Computed values

Compound	Case	Theory	Remark	Result
silicon-doped Hf₀.₅Zr₀.₅O₂ in the polar Pca2_1 phase, Si on 6.25% of cation sites	stress-free, one quasi-random Hf15Zr15Si2O64 cell, uniform polarization reversal with oxygen crossing the cation planes, through Pbcm	r2SCAN+rVV10	this method missed its lab check; real films switch at far lower fields	intrinsic coercive field from the path's steepest slope (forward) 19.2 MV/cm; intrinsic coercive field from the path's steepest slope (backward) 19.1 MV/cm
gas-phase dissociative ionization e⁻ + Sb(vinyl)2 → Sb(vinyl)⁺ + C2H3 + 2 e⁻	-	ωB97M-V//ωB97X-D3(BJ)	not checked against measurements	thermochemical threshold energy at 0 K 10.52 eV
Si-Si bond-breaking attack of NH₂O⁻(aq) on the Si(OH)₃-SiH₃ cluster model of silicon	3 further explicit waters, etchant at 1 mol/L, associative path	ωB97M-V/SMD//B3LYP-D4	this method missed its lab check	electronic energy of the reactant complex relative to the separated reactants -94.7 kJ/mol; electronic energy of the first transition state relative to the separated reactants (Si-O forms) -67.1 kJ/mol; electronic energy of the first intermediate relative to the separated reactants (adduct) -79.6 kJ/mol; electronic energy of the second transition state relative to the separated reactants (Si-Si breaks) -47.9 kJ/mol; electronic energy of the second intermediate relative to the separated reactants (with the bond broken and a new group on the center) -86.9 kJ/mol; electronic energy of the third transition state relative to the separated reactants (H transfer) -71.6 kJ/mol
amorphous SiO₂ dried to 1.4 free OH per nm², with strained Si atoms exposed	reaction SnCl4 → SnCl3* + Cl*, 1.45 nm² cell, gas at 10 Pa	transition-state theory on ωB97M-V//r2SCAN+rVV10	r2SCAN+rVV10 missed its lab check on sticking probabilities; an unconfirmed saddle; one patch of a glass that a learned potential made; the slab has a lower form; with estimated vibrations	log10 of the rate constant of the reaction from the adsorbed state in s⁻¹ (250 °C) 6.6